Compound; Symmetry; System; Theory; Remark; Result; measured
InSbSeTe2; -; 2D form, biaxial strain ε∥ = +3%; PBE; doubtful; EA 5.10 eV; -
Pb5S4Se2Sn; P1, triclinic; -; PBEsol; doubtful: the k-mesh, or the interpolation on it, may be too coarse; "minimum first-shell coordination distance d_min of Se 2.983 Å; d_max from Se to its first coordination shell 3.039 Å"; -
V2O5; -; sheet, -0.75% biaxial strain in its plane; PBEsol+U; -; calculated bandgap energy 2.08 eV; -
W3NbS5Se3; P3m1; -; optB88-vdW; -; D(E) averaged from about 0.4 eV below to about 0.4 eV above EF 0.244 states/eV per atom; -
high-temperature tetragonal NbO5P; -; (001) in-plane biaxial strain of -1%; PBE; -; (001) out-of-plane strain 1.376 %; -
HfSnS4; P-3m1; at 1 GPa; LDA; -; harmonic average of the effective mass of holes over crystal directions 0.577 m0; -
MoTa; Cmmm, orthorhombic; -; rev-vdW-DF2; -; D(E) averaged from about 0.2 eV below to about 0.2 eV above EF 0.730 states/eV per atom; -
CFeMn2Sn; P4/mmm, tetragonal; at 8 GPa; r2SCAN; -; total magnetic moment per atom 1.58 μB per atom; -
Sr2TiRuO6; I4/m; -; PBE; -; "unit-cell parameter a 5.572 Å; cell parameter along the c axis 7.886 Å; mass density 5.699 g/cc; mean NN distance 2.121 Å; minimum first-shell coordination distance d_min of Sr 2.742 Å; d_max from Sr to its first coordination shell 2.833 Å"; -
Mn5FeSn2; Amm2; -; SevenNet-0 (machine-learned potential); -; volume 14.0 Å³/atom; -
wurtzite InSb; P6_3mc, hexagonal; relaxed from Cmc2_1; r2SCAN+SOC; -; calculated bandgap energy 0.00 eV; InSb (zincblende, F-43m): band gap = 0.17 eV (300 K)
beta-N4Si3; -; -0.75% strain applied along the [0001] axis; PBEsol; -; ⟨ε⊥⟩ 0.141 %; -
GaPd2Sb; Pmn2_1, orthorhombic; -; PBE; -; D(E) averaged from about 0.2 eV below to about 0.2 eV above EF 0.279 states/eV per atom; -
Ag2MgS4Si; I-4, tetragonal; -; PBEsol; -; electron effective mass m* 0.22 m0; -
CdMgO4Zn2; P3m1, trigonal; P3m1 site ordering, fraction of unlike pairs = 40%; PBE; -; calculated bandgap energy 0.46 eV; -
C2Ge2Si3Ta; P3m1, trigonal; -; GFN1-xTB (tight binding); -; lowest ω_opt(Γ) (< 0 if imaginary) 43.48 cm^-1; -